Simulation summary

We ran B3LYP on hexagonal Hg (P63/mmc) (remark: doubtful) and found that its calculated widest gap near the Fermi level is 3.319 eV and its calculated gap between filled and empty levels is 3.319 eV. In the lab, Hg (solid) shows a band gap of 0 eV (a metal, no gap).
We ran HSE06 on a neutral Hf vacancy in CuInHfO4 (Pmc21) (28-atom cell) and found that its density of states within about 0.4 eV of the Fermi level is 0.040 states/eV per atom.
When Si_{Sn}^0 (next to 1 Ge, 1 Si and 2 Sn) in monoclinic Sn5Ge4Si3 (Cm) (36 atoms per supercell, pure elements as reference) is calculated with LDA (remark: doubtful: it includes the strain energy of another functional's geometry), the formation energy is -0.16 eV.
When the (110) surface of cubic RhInBi (F-43m) (11.4 Å thick layer) is calculated with r²SCAN, the mean distance to the nearest neighbour is 2.740 Å, the distance between the film's outermost nuclei is 9.436 Å and the shortest distance between two atoms is 2.644 Å.